Computed values

Task: estimate the r2SCAN result for SrCa2F6 (space group P-3m1, no. 164) (-2.4% biaxial strain in the (0001) plane).
Answer: calculated lowest direct band-gap energy E_dir 8.181 eV

Task: estimate the HSE06@PBE result for KYS2 (space group R-3m).
Answer: calculated lowest direct band-gap energy E_dir 4.177 eV

Task: estimate the PBE result for ferroelectric orthorhombic hafnium dioxide (+2% uniaxial strain along [100], other dimensions held).
Answer: calculated lowest direct band-gap energy E_dir 4.587 eV
When unstrained HfO2 (phase not stated) is measured, the smallest direct gap is 5.9 eV.

Q: What does r2SCAN give for PbCaTi2O6 (space group P4/mmm, no. 123) (at 8 GPa)?
A: The calculated lowest direct band-gap energy E_dir is 2.574 eV.